First-principles data

Crystal; System; Functional; Remark; Result
V_O+2F defect near the interface of Al2O3 on GaAs(001) with an Ga-terminated surface; 0.1 Å into the amorphous Al2O3 from interface 1, the upper cation-terminated (001) face of GaAs against Al2O3; HISS; "one site in one model; includes a wider rearrangement of the stack; not checked against measurements"; "binding energy (positive if bound) relative to 2 free F atoms (charge 0 before and after) 10.12 eV; binding energy (positive if bound) relative to 2 free F atoms (Fermi level at the CBM of GaAs) 10.12 eV"
(V_O + 2F) defect near the interface of orthorhombic Hf0.5Zr0.5O2(100) on an amorphous SiO2 layer; 1.9 Å into the amorphous SiO2 from interface 1; HSE06; "one site in one model; the defect moves or rebonds away from this site; a nearby site is lower; a lower state of another sort isn't counted; not checked against measurements"; binding energy (positive if bound) relative to 2 free F atoms (Fermi level at the VBM of orthorhombic Hf0.5Zr0.5O2) 4.09 eV